Computed values

## MoN₂Ru₂Zr (P4mm)
DFT (PBE) results
remark: doubtful: it includes the strain energy of another functional's geometry
heat of formation: 0.24 eV/atom

## CoO₆RhSb₂ (P4mm)
DFT-LDA results
heat of formation: -1.17 eV/atom

## AlRu₂Ti (P4/mmm)
r2SCAN meta-GGA results
heat of formation: -0.83 eV/atom

## Ni3Au3InSn (Pmm2)
AM05 results
remark: doubtful: it includes the strain energy of another functional's geometry
heat of formation: 0.27 eV/atom